Calculated properties

HISS gives CePdSb in P6₃/mmc, no. 194 a volume of 24.8 Å³ per atom.
GGA-PBEsol gives Mg₂Zn₅Se₇ in R3m, no. 160 a hole mass (harmonic mean over directions) of 0.334 m_e, a shear modulus (Hill average) of 22.50 GPa, a Young's modulus (Hill average) of 59.87 GPa, an elastic constant C11 of 92.22 GPa and an elastic constant C12 of 45.24 GPa.